{"formula": "C1 Ge3 Pb1 Si3", "sg": "Amm2, #38", "case": "+1.5% biaxial strain in the (010) plane", "xc": "r2SCAN meta-GGA", "average volume per atom [Å3/atom]": 19.6}
{"formula": "Bi1 O2 Rb1", "sg": "C2/c, #15", "xc": "PET-OMAD-S (machine-learned potential)", "average volume per atom [Å3/atom]": 21.0}
{"formula": "Sr3InO", "sg": "Pm-3m", "xc": "HSE06 hybrid DFT", "average volume per atom [Å3/atom]": 28.4}
{"formula": "Ag3 Ga1", "sg": "Pm-3m, #221", "xc": "OFR2", "average volume per atom [Å3/atom]": 16.4}